{"compound": "Mg2SSe", "space_group": "P-4m2", "method": "r2SCAN+rVV10", "energy of formation [eV per atom]": -1.5}
{"compound": "Ga5MnV", "space_group": "Cmmm", "method": "r2SCAN", "energy of formation [eV per atom]": -0.2}
{"compound": "CdCN2 (cadmium carbodiimide)", "space_group": "R-3m", "method": "r2SCAN", "energy of formation [eV per atom]": 0.0}
{"compound": "trirutile magnesium bismuthate", "method": "r2SCANh", "energy of formation [eV per atom]": -1.4}
{"compound": "scheelite-type barium tungsten oxide", "space_group": "I41/a", "lab value": "formation enthalpy -407.7 kcal/mol (298 K)", "method": "r2SCAN", "energy of formation [eV per atom]": -2.9}
{"compound": "O6Se2Si", "space_group": "P21/c", "method": "r2SCAN+D4", "energy of formation [eV per atom]": -1.5}
{"compound": "H4La2Se", "space_group": "R-3m", "method": "r2SCAN", "energy of formation [eV per atom]": -1.2}
{"compound": "Ir7Ru3", "space_group": "C2/m", "method": "r2SCAN", "energy of formation [eV per atom]": 0.0}
{"compound": "CdO48Ti16Zn15", "space_group": "R3", "method": "r2SCANh", "energy of formation [eV per atom]": -2.7}
{"compound": "Nb2OsB2", "space_group": "P4/mnc", "method": "r2SCAN", "energy of formation [eV per atom]": -0.7}
{"compound": "HfRh2Sn", "space_group": "I4/mmm", "method": "r2SCAN", "energy of formation [eV per atom]": -0.8}
{"compound": "CuS3TlZr", "space_group": "Cmcm", "method": "r2SCAN+rVV10", "energy of formation [eV per atom]": -1.2}
{"compound": "Ra4HfO6", "space_group": "R-3c", "method": "r2SCAN", "energy of formation [eV per atom]": -3.0}
{"compound": "AcFeN2", "space_group": "P3121", "method": "r2SCAN+rVV10", "energy of formation [eV per atom]": -1.0}
{"compound": "Ga2NiTe4", "space_group": "P-3m1", "method": "r2SCAN+rVV10", "energy of formation [eV per atom]": -0.3}
{"compound": "GaHf3N2", "space_group": "P63/mmc", "method": "r2SCAN", "energy of formation [eV per atom]": -1.4}